c-boron nitride, point defect Ba_B / DD-RSH-CAM (remark: this charge state isn't settled) / nearest-neighbour Ba–N distance, charge state -1: 2.08 Å / displacement of Ba from the lattice site in charge state -1: 0.02 Å